Computed values

Crystal; Space group; System; Functional; Remark; Conduction-band effective mass [m0]
Ca₂AuN; Fm3̄m, #225; -; DFT (PBE); doubtful: the gap is so narrow that the bands may be inverted; 0.16
LaTeCl; P4/nmm; -3.6% uniaxial strain along [110]; DFT (PBEsol); -; 0.39
HfO2; P42/nmc; -; DFT (PBE); doubtful: the result may have an error that comes from the set-up or the analysis; 0.87
BST 50/50 (BaSrTi₂O₆); Fm3̄m, #225; uniaxially strained by -1% along [110]; DFT (r2SCAN); -; 0.62
La₈N₄S₃Se₃; Pm, #6; -; DFT (PBE); -; 0.88
boron nitride (BN); Fmm2, #42; uniaxially strained by -1% along [010]; GFN1-xTB (tight binding); -; 0.94
rutile germanium(IV) oxide; P4₂/mnm, #136; under biaxial strain of -1% in the (001) plane; DFT (PBEsol); -; 0.23
Cd₃PbS₃Se; P3m1, #156; -; DFT-LDA; -; 0.25